Crystal	Symmetry	System	Theory	Remark	Result
TS1 (aqueous Si–O cleavage by OH⁻, Si(OH)F₂-OSiH₃ cluster model of SiO₂)	-	no further explicit waters, etchant at 1 mol/L, associative path; at this point: Si-O forms and H transfer	B3LYP-D4/C-PCM	-	Si-O distance (bond to the leaving group) 1.617 Å; magnitude of the imaginary frequency 258 cm-1; Si-O distance (forming bond) 2.508 Å; angle between the forming bond and the bond to the leaving group 83 degrees
layered hexagonal phase of AlN containing calcium at 16.7% and zirconium at 16.7% of the cation sites, constrained to stay flat	-	Al₃₂Ca₈Zr₈N₄₈ SQS supercell, one configuration, coherent with wurtzite (0001) at -2% biaxial strain	r2SCAN	not checked against measurements	lattice constant a 3.244 Å; lattice constant c 4.928 Å
chd adsorbed on Ir(111) precovered with 1.9 (EtCp) per nm²	-	1.61 nm² cell, chd: 1,3-cyclohexadiene	rev-vdW-DF2	this method missed its lab check on clean surfaces; the clean surface's cell may differ in width	change in adsorption energy from the clean surface (positive if weaker) 0.40 eV
an extra Zn atom in amorphous SnO2	-	charge +2, mean over cells	r²SCAN+rVV10 on r²SCAN geometries	not checked against measurements; a learned potential made the glass; may be too low, as a lower state was found	barrier to migrate 10 Å from its lowest site 2.56 eV
NH₂-functionalized (101) face of α-cristobalite SiO₂ (4.9 groups/nm²)	-	band of the Si-N stretch of NH2 bonded to Si (mixed with the motion of the slab's own bonds; 4 modes per cell) at the reacting site after the step N-H* + HfCl4 → N-HfCl3* + HCl, cell covering 1.6 square nanometres	r²SCAN+rVV10	one of several forms of this termination; the product may have lower forms	mean length of the stretching bonds 1.706 Å; Cartesian force constant between the bond's two atoms (along the bond) 22.7 eV/Å²; share of the named motion in the band 67 %
gas-phase dissociation Mn(OH)(acac)⁺ → Mn(acac)⁺ + OH	-	acac: acetylacetonato	ωB97M-V//ωB97X-D3(BJ)	not checked against measurements	dissociation energy at 0 K 2.93 eV
bcc Mo Σ13 (510)[001] symmetric tilt grain boundary containing Ge	-	areal solute density 1/0.76 nm⁻²	PBEsol	only its sign in r2SCAN was checked against measurements	Rice-Wang change in the work of separation per solute atom (negative if embrittling) (solute at its most stable site on either fracture surface) -1.32 eV
surface reaction SiH₄(ads) + F(ads) → SiH₃(ads) + HF(ads) on Ru(0001) bearing 11.8 preadsorbed F per nm²	-	1.02 nm² of surface per periodic cell	harmonic transition-state theory on RPBE//rev-vdW-DF2	the barrier may be too high, as the path starts above the reactants' lowest state; only an estimate, as no saddle converged	log10 of the forward rate constant in s⁻¹ (200 °C, per site at unit coverages) -4.5; log10 of the forward rate constant in s⁻¹ (300 °C, per site at unit coverages) -1.4; log10 of the forward rate constant in s⁻¹ (400 °C, per site at unit coverages) 0.8
bare rutile TiO₂(110)	-	reaction SiH3(NiPr2) → SiH3* + NiPr2* (dissociative adsorption), cell cross-section 1.15 nm² parallel to the surface	transition-state theory on r²SCAN+rVV10	this method missed its lab check on barriers; sensitive to the slab's thickness	log10 of the rate constant of crossing the barrier in s⁻¹ (from the adsorbed state, 100 °C) 0.5; log10 of the rate constant of crossing the barrier in s⁻¹ (from the adsorbed state, 200 °C) 3.1; log10 of the rate constant of crossing the barrier in s⁻¹ (from the adsorbed state, 300 °C) 4.8; log10 of the rate constant of crossing the barrier in s⁻¹ (from the adsorbed state, 400 °C) 5.9
α-bismuth telluride	-	Fe dopant on a Bi site (FeBi)	HSE06	not converged with the cell's size; spin-orbit coupling matters here, and is left out; less sure for a partly filled d or f shell; this method missed its lab check	transition level above valence band (0/-1) 0.03 eV; transition level below conduction band (0/-1) 0.83 eV
β-Ga2O3	C2/m	In on Ga's site next to Li on Ga's site, charge -1, spin 1/2, on the Ga site with 4 O at a mean 1.84 Å and the Ga site with 6 O at a mean 2.00 Å, about C1 symmetry, nucleus: Ga with 6 O at 1.92 to 2.07 Å, 1.98 Å from the atom with the most spin	DD-PBE0 on HSE06 geometries	-	net spin on the atom (in its Voronoi cell) -0.007 electrons
amorphous Ga-Zn oxide (Ga:Zn = 5:1)	-	O atom (bonded to 2 Ga and 1 Zn at 1.83 to 1.91 Å) (the lower in coupling of 2 such), defect-free, quenched sample 6	r²SCAN with semicore states	such values missed their lab check; a learned potential made the glass	quadrupole coupling C_Q of ¹⁷O 4.90 MHz
O-vacancy defect close to the Al₂O₃-on-InAs(001) interface (InAs termination: In)	-	1.1 Å into the amorphous Al2O3 from interface 2, the lower cation-terminated (001) face of InAs against Al2O3, at a site bonded to 2 Al + 1 In	HISS	one site in one model; shallow levels aren't counted; a lower structure may be missing	stable charge across the gap of InAs 2 e
the gas-phase ion-pair formation e⁻ + CoCp(C2Me2)(CO) → CoCp(C2Me2)⁻ + CO⁺ + e⁻	-	C2Me2: 2-butyne	B2GP-PLYP-D3(BJ)//ωB97X-D3(BJ)	not checked against measurements; the double hybrid and the other functionals disagree; spin-contaminated	thermochemical threshold energy at 0 K 15.08 eV
wurtzite AlN with 4.17% Li and 4.17% Ta on the cation sublattice	-	unstressed, one Al₄₄Li₂Ta₂N₄₈ SQS, uniform polarity inversion across the flat-layer hexagonal state	r²SCAN+rVV10	not checked against measurements	switching barrier 159.1 meV per formula unit; energy of the reversed state relative to the start, with the dopants left in place 4.6 meV per formula unit; spontaneous polarization (half the charge switched along c) 130.8 μC/cm²
unsupported 6-cation-layer (010) slab cleaved from ferroelectric o-Hf₀.₅Zr₀.₅O₂ (Pca21)	-	polar axis along c, alternating Hf and Zr planes, 1 HCl adsorbed per 27 Å² surface cell on each side	r²SCAN on r²SCAN+rVV10 geometries	not checked against measurements; the bare film is only metastable	energy change from the bare film (per HCl taken up, negative if favorable) -2.026 eV
hydroxyl-covered monoclinic HfO₂(-111) with OH densities of 2.3 nm⁻² (terminal) and 2.3 nm⁻² (bridging)	-	surface Hf atom (bonded to 6 O, and to O of the adsorbate; 1.6 Å below the adsorbate-free surface's top heavy atom; one of 2 alike) beside the adsorbed product of the step O-H* + VO(OiPr)3 → O-VO(OiPr)2* + iPrOH, areal coverage of 0.76 per square nanometer	r²SCAN ΔSCF on r²SCAN+rVV10 geometries	its lab check passed, but had no case like this; its calibration, in a metal, may not carry over; the product may have lower forms; less sure for a transition metal in a compound	core-level Hf 4f7/2 binding energy (from the vacuum level of the adsorbate-free surface, calibrated to one measured line) 21.46 eV
Pca2₁ ZrO₂ with 6.25% Sr on cation sites, compensated by vacancies on 3.12% of O sites	-	in-plane cell vectors of the polar phase's (001) plane scaled by +2% biaxial strain, own orientation of lowest energy, one special quasi-random Zr₃₀Sr₂O₆₂ cell	HSE06 on r²SCAN+rVV10 geometries	not checked against measurements	theoretical band gap (counting any defect levels) 5.04 eV
polar orthorhombic (Pca21) ZrO2 with uncompensated vacancies on 1.56% of the O sites	-	clamped to the polar phase's (001) plane at 0% biaxial strain, in its own lowest orientation, Zr32O63 cell	r²SCAN+rVV10	not checked against measurements	shortest edge of the pseudocubic cell 5.061 Å; middle edge of the pseudocubic cell 5.074 Å; longest edge of the pseudocubic cell 5.270 Å
wurtzite aluminum nitride	P6₃mc	Ca–Zn complex (CaAl–ZnAl), lowest-energy configuration for each charge state	HSE06	not checked against measurements	relaxation volume (charge -1, Fermi level at the valence band top) 15.9 Å³; relaxation volume (charge -1, Fermi level at the conduction band bottom) 8.9 Å³; slope of the formation energy with tensile biaxial strain in the (001) plane (charge -1, Fermi level at the valence band top) -477 meV/%; slope of the formation energy with tensile strain under uniaxial stress along [100] (charge -1, Fermi level at the valence band top) -169 meV/%
Ge(111):H with one H per top Ge	-	etch step (*Ge)SiI3 + I(g) → *Ge• + SiI4(g) (I• breaking the last Si-Ge back bond, from the Si side), simulation cell with a 1.25 nm² cross-section parallel to the surface	r²SCAN+rVV10	-	Si-I distance at the transition state (a bond that the reaction forms) 3.11 Å; Si-Ge distance at the transition state (a bond that the reaction breaks) 2.50 Å; lower bound on the transition state's imaginary frequency 128 cm-1
C-type scandia	-	Zr–Zr complex (ZrSc–ZrSc), lowest-energy configuration for each charge state	DD-r²SCAN	the supercell may bias an open shell's anisotropy; not checked against measurements	slope of the formation energy with tensile biaxial strain in the (001) plane (charge -1, Fermi level at the valence band top, minimum over orientations) -117 meV/%; slope of the formation energy with tensile biaxial strain in the (001) plane (charge -1, Fermi level at the valence band top, maximum over orientations) -108 meV/%; slope of the formation energy with tensile strain under uniaxial stress along [110] (charge -1, Fermi level at the valence band top, minimum over orientations) -70 meV/%; slope of the formation energy with tensile strain under uniaxial stress along [110] (charge -1, Fermi level at the valence band top, maximum over orientations) -20 meV/%
diamond cubic silicon	-	C–In complex (CSi–InSi), charge 0, spin 1/2, about Cs symmetry, nucleus: Si with 3 Si at 2.32 to 2.34 Å and 1 In at 2.61 Å, with the most spin, mean of 2 alike	r²SCAN on HSE06 geometries	the cell is far too small for this state	net spin on the atom (in its Voronoi cell) 0.067 electrons
atomic H adsorbed on Al-terminated RuAl(100) precovered with 22.3 O per nm²	-	1.07 nm² cell	rev-vdW-DF2	the surface itself rearranges; may include a further rebuilding of the surface	shortest bond from adsorbate H to surface Ru 1.67 Å
aqueous conversion of [Mo(C2H5O7P2)(OH)(H2O)3]⁻ (octahedral, quartet, ligand bound by 2 phosphoryl O, protonated at alcohol O and phosphoryl O) to [Mo(C2H4O7P2)(H2O)4]⁻ (octahedral, quartet, ligand bound by 2 phosphoryl O, protonated at alcohol O)	-	balanced by liquid water; ligand, in any protonation state: 1-hydroxyethane-1,1-diphosphonate	r²SCAN-D4/SMD//B3LYP-D4 with no outer waters	not checked against measurements	standard Gibbs energy change at 25 °C 5.4 kJ/mol
theta-aluminum oxide	C2/m	F–vacancy complex (FO–VO), charge 0, spin 1/2, on the O site with 3 Al at a mean 1.83 Å and the O site with 3 Al at a mean 1.79 Å, about C1 symmetry, nucleus: Al with 3 O at 1.78 to 1.84 Å and 1 Al at 2.46 Å, 2.46 Å from the atom with the most spin	r²SCAN on HSE06 geometries	-	quadrupole coupling eQVzz/h of ²⁷Al 12.7 MHz; net spin on the atom (in its Voronoi cell) 0.147 electrons
M-phase (P21/c) ZrO₂ (001) film with 6 layers of metal ions and vacuum on both sides	-	2×1 cell, bare, 2 N on O sites and 1 O vacancy per 54 Å² cell, dopants in the second cation layer	r²SCAN+rVV10	not checked against measurements; includes a move of the O vacancy to the surface	solution energy (taking up NH3 and giving off H2O) 2.943 eV per N; change on doping in the vacuum-level step (face near the dopants minus far face) -1.24 eV
glassy Y₂Si₂O₇	-	one H2 molecule, at one cell's bottleneck, in a ring of 2 Y, 3 Si and 5 O atoms, centred 1.72 Å from the nearest atom of the undisturbed glass, closest contact H to O 2.18 Å	PBE0-D3(BJ) on r²SCAN+rVV10 geometries	not checked against measurements; a learned potential made the glass	barrier to permeation (highest point of the easiest path through the glass, relative to the free gas) 1.05 eV; barrier to diffusion (highest point of the easiest path through the glass, relative to the lowest site) 1.18 eV
amorphous gallium-zinc oxide (1:1 Ga:Zn)	-	Ga atom (bonded to 4 O; 3.44 Å from the defect) at interstitial H (charge -1; as H on metal; nearest metals Ga at 1.5 Å, Zn at 2.1 Å, Ga at 2.7 Å, Zn at 2.9 Å and Ga at 3.1 Å)	HSE06 on r²SCAN geometries	such values missed their lab check; a learned potential made the glass; usually not the lowest form at this charge	quadrupole coupling C_Q of ⁷¹Ga 13.9 MHz
bare Ni(111) substrate	-	ordered monolayer of the phosphonic acid C11H25O3P (R-PO(OH)2 → RPO3H* + ½ H2, R = undecyl), molecular coverage 3.21 nm⁻², 1 per periodic cell	r²SCAN+rVV10 on rev-vdW-DF2 geometries	this kind of calculation missed its lab check; such changes were mostly too negative	change in work function on coating -1.15 eV
regular Hf atom (as a self-trapping site) near the interface of HfO2/SiO2 on Si0.75Ge0.25(001) strained to Si	-	2.8 Å into the amorphous HfO2 from interface 3, the second interface of SiO2 with HfO2, at a site bonded to 5 O, Fermi level at the VBM of Si0.75Ge0.25	HISS	one site in one model; not checked against measurements	formation energy from the neutral site as built (charge 0) 0.00 eV
tungstenite (tungsten disulfide)	P6₃/mmc	N–vacancy complex (NS–VS), 2H polytype, at the measured lattice, charge -1, C1 symmetry, local vibrational mode: the highest of 4, mainly a stretch of W-N	PBEsol	-	harmonic wavenumber 607 cm-1